Simulation summary

Calculations on NaDyS2 (R-3m, No. 166) with r2SCAN+rVV10 (remark: 4f levels left out) yield a calculated direct gap Eg^dir of 3.42 eV.
Calculations on Cu2ZnSiTe3S (Cm, No. 8) with the study of doping limits (r2SCAN, against HSE06's band edges) yield an n-type pinning energy below the CBM of 0.78 eV and an EF − EV at the p-type doping limit of -0.16 eV.
Calculations on the (001) surface of RhPd2 (I4/mmm) with RPBE yield a surface energy per unit area of 1.2 J/m2.
With r2SCAN, we obtain for SrHf2N3 (P-3m1, No. 164) a total magnetic moment per atom of 0.0 μ_B/atom.